a-Al$_{2}$O$_{3}$ with 7.2 F/nm², ligand transfer F* + Si(CH3)4 → CH3* + SiF(CH3)3, which hands CH3 to a top Al atom (originally bonded to 2 O and 2 F), 1.11 nm² cell by HSE06-D3(BJ)//r2SCAN+rVV10 (remark: not checked against measurements; one patch of a glass that a learned potential made; the product has a lower form; the surface is metastable, as it has a lower form) → energy change of reaction, separated reactants to products after desorption 0.54 eV, product desorption energy 0.72 eV
clean Mo(110), reaction HCOOH → CHO2* + H* (by C-H scission), 1.12 nm² cell by rev-vdW-DF2//r2SCAN+rVV10 (remark: not checked against measurements) → reaction energy with the products still adsorbed, referenced to the separated reactants -2.09 eV
the reaction CH3C(CH3)CH3* → CH3C(CH2)CH3* + H* on Mo/N-terminated β-Mo2N(001) by RPBE//rev-vdW-DF2 (remark: not checked against measurements) → ΔE$_{rxn}$ (species adsorbed separately) -0.13 eV
otherwise H-covered Si(001)-2×1, with its top three layers of Ge, reaction Cl* + H* → HCl(g) (recombinative desorption; both atoms leave one Ge atom) with both atoms from the first of two neighbouring top atoms that aren't dimerised (GeH-Cl and GeH-H), 2.36 nm² cell by ωB97M-V//r2SCAN+rVV10 (remark: not checked against measurements) → E$_{rxn}$ to fully separated products 1.52 eV, ΔE$_{r}$ to the adsorbed product state, prior to desorption 1.37 eV, desorption energy of the gaseous product 0.15 eV